DFT results

gallium fluoride (R-3c), (10-10) face, 5.8 Å slab by r²SCAN => surface energy per unit area 0.86 J/m2
Pd6InBi2 (P-62m), (10-10) face, 19.5 Å slab by PBEsol => surface energy per unit area 1.09 J/m2
Rb4Hg2O (C2/m), (010) face, 6.3 Å slab by LDA (remark: doubtful: it includes the strain energy of another functional's geometry) => surface energy per unit area 0.29 J/m2
BaSrPtO3 (C2/m), (100) face, 6.5 Å slab by AM05 (remark: doubtful: it includes the strain energy of another functional's geometry) => surface energy per unit area 0.57 J/m2
Ti2TaNbC3 (R3m), (11-20) face, 4.6 Å slab by PET-OMat-S (machine-learned potential) => surface energy per unit area 2.97 J/m2
RbNa2Bi (Fm-3m), (110) surface, 11.3 Å film by HSE06 => surface energy per unit area 0.23 J/m2
TaNiSi (P-62m), (10-10) face, 10.6 Å slab by SevenNet-l3i5 (machine-learned potential) => surface energy per unit area 2.52 J/m2
Pb5Se3Te2 (Immm), (010) face, 9.4 Å slab by r²SCAN+rVV10+SOC (remark: doubtful: it includes the strain energy of another functional's geometry) => surface energy per unit area 0.35 J/m2
CaMgSb (I4/mmm), (100) face, 4.4 Å slab by r²SCAN => surface energy per unit area 0.75 J/m2
K3Na3Bi2 (P3m1), (11-20) surface, 5.6 Å film by PET-OMat-S (machine-learned potential) => surface energy per unit area 0.19 J/m2
Mn4FePtNi4 (P4mm), (110) face, 4.1 Å slab by HSE06 (remark: doubtful: it includes the strain energy of another functional's geometry) => surface energy per unit area 1.68 J/m2
Ga2Si2O7 (C2/m), (110) surface, 14.5 Å film by HSE06 => surface energy per unit area 0.53 J/m2
Ca2LaZn2Ga2 (R-3m), (11-20) surface, 11.1 Å film by PBEsol (remark: doubtful: the cells may differ in a second way, such as a distortion that only some of them made, so their differences needn't come from the stated change) => surface energy per unit area 1.05 J/m2
Ga5PAs4 (Imm2), (100) face, 4.0 Å slab by r²SCAN => surface energy per unit area 0.60 J/m2
Sr4BiTe2Br (I4/mmm), (100) face, 13.2 Å slab by r²SCAN => surface energy per unit area 0.34 J/m2
iridium (P6_3/mmc), (0001) face, 4.4 Å slab by PET-MAD-S 1.6 (machine-learned potential) => surface energy per unit area 2.45 J/m2
CaRu2As2 (I4/mmm), (100) face, 4.2 Å slab by WC (remark: doubtful: it includes the strain energy of another functional's geometry) => surface energy per unit area 1.52 J/m2
Mg3In2Ga (Cmmm), (010) face, 13.6 Å slab by HSE06 (remark: doubtful: it includes the strain energy of another functional's geometry) => surface energy per unit area 0.63 J/m2
RhCu5 (P4/mmm), (110) surface, 11.0 Å film by r²SCAN => surface energy per unit area 1.86 J/m2
NaCl-type cerium monoxide, (001) face, 9.8 Å slab by HSE06 (remark: doubtful: it includes the strain energy of another functional's geometry) => surface energy per unit area 1.12 J/m2
cobalt pyrophosphate (P2_1/c), (010) face, 14.5 Å slab by r²SCAN+rVV10 (remark: not the ground state) => surface energy per unit area 0.85 J/m2
HfCo4As2 (P42/mnm), (100) surface, 3.5 Å film by PET-OMat-S (machine-learned potential) => surface energy per unit area 1.75 J/m2
Au6CuIn2 (P4_2/mnm), (001) face, 8.0 Å slab by HSE06 (remark: doubtful: it includes the strain energy of another functional's geometry) => surface energy per unit area 0.99 J/m2
La2Rh2Pd (Immm), (100) face, 4.6 Å slab by r²SCAN => surface energy per unit area 1.12 J/m2
MnCo3 (P-6m2), (11-20) face, 4.9 Å slab by r²SCAN => surface energy per unit area 1.88 J/m2
TaRuFeAl (F-43m), (110) face, 12.7 Å slab by PET-OMat-S+D3(BJ) (machine-learned potential) => surface energy per unit area 3.32 J/m2
strontium tellurate (C2/c), (001) face, 4.1 Å slab by r²SCAN (remark: doubtful: it includes the strain energy of another functional's geometry) => surface energy per unit area 0.57 J/m2
Ga4AlAs5 (Imm2), (100) face, 8.1 Å slab by optB88-vdW (remark: doubtful: it includes the strain energy of another functional's geometry) => surface energy per unit area 0.77 J/m2
Zr4AgZn (P4/mmm), (110) surface, 4.6 Å film by BEEF-vdW (remark: doubtful: it includes the strain energy of another functional's geometry) => surface energy per unit area 1.62 J/m2
AgCrTe2 (R-3m), (11-20) face, 7.9 Å slab by PBEsol => surface energy per unit area 0.45 J/m2
InGaNAs (Cm), (010) surface, 7.4 Å film by r²SCAN => surface energy per unit area 0.30 J/m2
BeGeN2 (Pna2_1), (100) face, 5.1 Å slab by HSE06 => surface energy per unit area 1.79 J/m2